Rh (metallic rhodium) [Fm-3m, #225], unsupported (110) film with a thickness of 2.96 nm, made, 22 atomic layers, 300 K, current along [1-10] by PBEsol on rescaled r2SCAN geometries (remark: not checked against measurements; functionals differ widely on its moments) => ballistic conductance per unit width 66.9 G₀/nm, G_ballistic/A 1.76 ×10¹⁵ S/m², Sharvin conductance per unit area relative to the bulk value 0.758, ratio of electrical conductivity to that of the bulk for a common constant relaxation time 0.613
Ir [Fm-3m], cleavage through a sheet of Zr on Ir sites in the (111) plane, 3.91 Zr per nm² or 1 per 4 primitive cells of the plane, neutral cell, cut between atomic planes 2.22 Å apart by PBEsol on rescaled r2SCAN geometries (remark: the same calculation in r2SCAN missed its lab check) => change in relaxed ideal work of fracture per Zr atom (energy at the new surface minus that in the bulk, negative if embrittling) -0.37 eV, relaxed (W_sep − W_sep,pure)/W_sep,pure -4.3 %
(110) surface of silicon with every outermost atom terminated by a single hydrogen atom, etch step (*Si)(*SiH)2Si(OCH3) + HF(g) → (*Si)(*SiH)SiF(OCH3) + *SiH2 (HF breaking the Si-Si chain bond), 1.25 nm² cell by r2SCAN+rVV10 (remark: its k-points omit Γ, so the gap may be too wide) => highest occupied level of the slab relative to the vacuum level before reaction -5.06 eV, lowest unoccupied orbital energy of the initial slab on the absolute vacuum scale -2.97 eV
α-cristobalite SiO2(101) with a single-silanol surface concentration of 4.9 × 10¹⁴ cm⁻², reaction O-SiH2(NEt2)* + OH → O-SiH2(NEtCHMe)* + H2O (hydrogen abstraction by a radical; following O-H* + SiH2(NEt2)2 → O-SiH2(NEt2)* + HNEt2; the grafted Si is bonded to one O of the surface), 1.63 nm² cell by HSE06-D3(BJ)//r2SCAN+rVV10 with a ωB97M-V cluster correction (remark: not checked against measurements; no saddle was found) => overall energy barrier including desorption (largest rise from any state to a subsequent one) 0.20 eV
TiSi2 [Cmcm], Cd on Si's site, the lowest of the inequivalent sites, rich limits set by the pure elements or spontaneous vacancies, ignoring other compounds by RPBE on r2SCAN geometries (remark: not checked against measurements) => solution energy of Cd under Ti-rich conditions, relative to bulk Cd 0.62 eV, solution energy of Cd under Si-rich conditions, relative to bulk Cd 1.31 eV
Al,Ti-codoped t-Hf0.5Zr0.5O2 (P42/nmc) with 6.25% Al and 3.12% Ti on the cation sublattice and 1.56% of O sites vacant for charge compensation, stress-free, one quasi-random Zr15Hf14Al2TiO63 cell by DFT (PBEsol) (remark: the same calculation in r2SCAN+rVV10 missed its lab check; the tetragonal cell is distorted, and is tetragonal only on average) => one third of the trace of the static dielectric tensor at fixed strain 31.7, smallest principal value of εr^S (static) 21.7, intermediate principal clamped static permittivity ε^S 36.1, largest principal static dielectric constant at fixed strain 37.4
antiparallel bilayer in AbC BaC stacking made of CdI2-type ZnBr2 lying on SnS2, sites lettered from the bottom, anions in capitals, strained to a common lattice by HSE06-D3(BJ) on r2SCAN+rVV10 geometries (remark: not checked against measurements; sensitive to the layer spacing, which this method didn't relax) => relative energy ΔE (reference: AbC AcB stacking) 1.32 meV per unit cell
gas-phase silylation Ru(acac)2(CO)2 + SiH2Cl2 → Ru(SiHCl2)(acac)(CO)2 + Hacac, Hacac: acetylacetone (enol), acac: acetylacetonate by ωB97M-V//ωB97X-D3(BJ) => quantum tunnelling correction factor at 100 °C from the Eckart model for the highest transition state 1.4, quantum tunnelling correction factor at 200 °C from the Eckart model for the highest transition state 1.2, quantum tunnelling correction factor at 300 °C from the Eckart model for the highest transition state 1.1, quantum tunnelling correction factor at 400 °C from the Eckart model for the highest transition state 1.1
reactant complex of the gas-phase ligand exchange Sc(Me-amd)Cp2 + AlH3 → ScHCp2 + AlH2(Me-amd), singlet; Me-amd: N,N'-dimethylacetamidinate by PW6B95-D3(BJ)//ωB97X-D3(BJ) (remark: not checked against measurements) => H − H(separated reactants) at 298 K -109.4 kJ mol⁻¹
amorphous In-Ga-Zn oxide (In:Ga:Zn = 2:1:1), In atom (bonded to 5 O; to 6 O without the defect; 3.88 Å from the defect) at an O vacancy (charge +2; the missing O was bonded to 1 In and 2 Ga; nearest metals Ga at 1.7 Å, Ga at 2.2 Å, In at 2.3 Å, Zn at 3.1 Å and In at 3.3 Å) by r2SCAN meta-GGA (remark: not checked against measurements; a learned potential made the glass; includes a lasting rearrangement of the glass; without the cell's charged background, about 0.2 eV higher per unit of positive charge; with the core hole its sign may differ) => In 1s BE shift (initial state only) vs. mean In BE of the defect-free film 0.17 eV, initial-state In 1s core-level binding energy shift relative to the same atom in the defect-free structure 0.48 eV
diamond-cubic germanium [Fd-3m, #227], S_Ge center, charge +2, no free-carrier scattering, 1e20 defects/cm³ by r2SCAN + T-matrix and Boltzmann transport (remark: this method missed its lab check on dopants that give free carriers) => mean defect-induced phonon scattering rate at 0.5 THz 0.026 ns⁻¹, mean defect-induced phonon scattering rate at 1 THz 0.42 ns⁻¹, mean defect-induced phonon scattering rate at 1.5 THz 2.4 ns⁻¹, mean defect-induced phonon scattering rate at 2 THz 17 ns⁻¹, mean defect-induced phonon scattering rate at 3 THz 36 ns⁻¹, mean defect-induced phonon scattering rate at 4 THz 20 ns⁻¹
a-InZnO (In:Zn = 5:1), In atom (bonded to 7 O; 3.62 Å from the defect) at an O vacancy (charge 0; the missing O was bonded to 3 In and 1 Zn; nearest metals In at 2.0 Å, In at 2.2 Å, In at 2.5 Å, Zn at 3.3 Å and In at 3.5 Å) by r2SCAN meta-GGA (remark: not checked against measurements; a learned potential made the glass; it may ionize in a larger cell; with the core hole its sign may differ) => In 1s BE shift (initial state only) vs. mean In BE of the defect-free film -0.17 eV, initial-state In 1s core-level binding energy shift relative to the same atom in the defect-free structure 0.01 eV